Calculated properties

r2SCAN meta-GGA run on beta-LiAl (space group Fd-3m), Zn substituting for Al, 6.25% Zn finished: lattice constant a = 6.302 Å, average distance from the impurity site to the 8 nearest atoms = 2.661 Å, relative change in volume per atom = -1.241 %
r2SCAN meta-GGA run on W3Nb (space group Cmmm, orthorhombic) finished: lattice constant a = 3.192 Å, unit cell dimension b = 4.523 Å, lattice constant c = 9.072 Å, ρ_calc = 16.34 g/cm^3, nearest-neighbor distance averaged over all atoms = 2.739 Å, shortest interatomic distance = 2.730 Å
DFT (PBE) run on ordered In0.5Ga0.5P0.5As0.5 (space group R3m, rhombohedral) finished: lattice constant a = 4.141 Å, lattice constant c = 20.28 Å
DFT (PBEsol) run on TiLaRbO4 (space group I4mm, tetragonal), P-for-O substitution (5-fold site), 1/20 substitution finished: lattice constant a = 3.878 Å, lattice constant c = 14.78 Å, mean dopant–nearest-neighbour distance = 2.622 Å, relative change in volume per atom = -2.044 %
r2SCAN meta-GGA run on tetragonal scheelite BiVO4 (space group I41/a) finished: lattice constant a = 5.121 Å, lattice constant c = 11.62 Å [measured: a = 5.147, c = 11.722 Å (tetragonal scheelite type)]
r2SCAN meta-GGA run on Ga2AlN3 (space group Imm2), Ti substituting for Ga, 1 in 10 finished: lattice constant a = 3.155 Å, unit cell dimension b = 9.473 Å, lattice constant c = 4.486 Å, average distance from the impurity site to the 4 nearest atoms = 2.003 Å, relative change in volume per atom = 1.107 %
DFT (PBE) run on Cu2Sb-type Mn2As, Ge-for-As substitution, 1/8 substitution finished: lattice constant a = 3.602 Å, lattice constant c = 6.359 Å, average distance from the impurity site to the 9 nearest atoms = 2.526 Å, relative change in volume per atom = 0.224 %
DFT (PBE) run on HgMnO3 (space group Pm-3m), Ag substituting for Hg, 25% Ag finished: lattice constant a = 3.791 Å, average distance from the impurity site to the 12 nearest atoms = 2.711 Å, relative change in volume per atom = -0.957 %